rhombohedral Sc$_8$C$_3$S$_4$F in #166 was studied in DFT-r2SCAN, where its mean Bader basin volume (Sc) equals 10.2 Å³, its mean Bader basin volume (C) equals 18.4 Å³, its mean Bader basin volume (S) equals 23.5 Å³ and its mean Bader basin volume (F) equals 13.2 Å³. Within DFT-r2SCAN, ScMnCu4In2 in P4/mmm is found to have a mean Bader basin volume (Sc) of 10.9 Å³, a mean Bader basin volume (Mn) of 12.7 Å³, a mean Bader basin volume (Cu) of 15.5 Å³ and a mean Bader basin volume (In) of 19.0 Å³. Within DFT-r2SCAN, orthorhombic Ag$_6$Zn$_5$Ga in #65 is found to have a mean Bader basin volume (Ag) of 17.8 Å³, a mean Bader basin volume (Zn) of 13.2 Å³ and a mean Bader basin volume (Ga) of 14.9 Å³. WPd8 in I4/mmm was studied in DFT-r2SCAN, where its mean Bader basin volume (W) equals 13.4 Å³ and its mean Bader basin volume (Pd) equals 15.0 Å³. Within r2SCAN+rVV10, BaBiCuSe3 in P21/m is found to have a mean Bader basin volume (Ba) of 27.1 Å³, a mean Bader basin volume (Bi) of 22.9 Å³, a mean Bader basin volume (Cu) of 14.1 Å³ and a mean Bader basin volume (Se) of 33.4 Å³. Within DFT-r2SCAN, rhombohedral AgCoSe$_2$ in #166 is found to have a mean Bader basin volume (Ag) of 25.4 Å³, a mean Bader basin volume (Co) of 10.2 Å³ and a mean Bader basin volume (Se) of 22.4 Å³. CsPbCrCl6 in P312 was studied in r2SCAN+U+rVV10, where its mean Bader basin volume (Cs) equals 39.1 Å³, its mean Bader basin volume (Pb) equals 24.8 Å³, its mean Bader basin volume (Cr) equals 9.2 Å³ and its mean Bader basin volume (Cl) equals 32.7 Å³. trigonal Sr$_3$Al$_2$VO$_9$ in #164 was studied in DFT-r2SCAN, where its mean Bader basin volume (Sr) equals 14.6 Å³, its mean Bader basin volume (Al) equals 3.1 Å³, its mean Bader basin volume (V) equals 6.1 Å³ and its mean Bader basin volume (O) equals 12.0 Å³. tetragonal Ba$_3$AlS$_5$ in #140 was studied in r2SCAN+rVV10, where its mean Bader basin volume (Ba) equals 25.9 Å³, its mean Bader basin volume (Al) equals 4.9 Å³ and its mean Bader basin volume (S) equals 31.8 Å³. monoclinic La$_3$Pd$_4$Ga$_2$ in #12 was studied in DFT-r2SCAN, where its mean Bader basin volume (La) equals 22.2 Å³, its mean Bader basin volume (Pd) equals 24.3 Å³ and its mean Bader basin volume (Ga) equals 18.2 Å³. cubic HfZrZn$_2$ in #225 was studied in DFT-r2SCAN, where its mean Bader basin volume (Hf) equals 17.1 Å³, its mean Bader basin volume (Zr) equals 16.4 Å³ and its mean Bader basin volume (Zn) equals 19.2 Å³. Within DFT-r2SCAN, orthorhombic NaBa$_5$Pd$_2$ in #71 is found to have a mean Bader basin volume (Na) of 46.7 Å³, a mean Bader basin volume (Ba) of 43.8 Å³ and a mean Bader basin volume (Pd) of 46.4 Å³. Within DFT-r2SCAN, Sc3ZrCo4 in P4/mmm is found to have a mean Bader basin volume (Sc) of 10.7 Å³, a mean Bader basin volume (Zr) of 14.4 Å³ and a mean Bader basin volume (Co) of 19.8 Å³. Within r2SCAN+rVV10, tetragonal La$_2$YInN in #123 is found to have a mean Bader basin volume (La) of 24.4 Å³, a mean Bader basin volume (Y) of 18.9 Å³, a mean Bader basin volume (In) of 43.4 Å³ and a mean Bader basin volume (N) of 15.5 Å³. triclinic Li$_5$Mn$_3$Cr$_2$O$_{10}$ in #2 was studied in r2SCAN+U, where its mean Bader basin volume (Li) equals 2.9 Å³, its mean Bader basin volume (Mn) equals 7.7 Å³, its mean Bader basin volume (Cr) equals 7.6 Å³ and its mean Bader basin volume (O) equals 12.6 Å³. Within DFT-r2SCAN, orthorhombic BaPtSi$_2$ in #59 is found to have a mean Bader basin volume (Ba) of 27.8 Å³, a mean Bader basin volume (Pt) of 26.9 Å³ and a mean Bader basin volume (Si) of 17.8 Å³.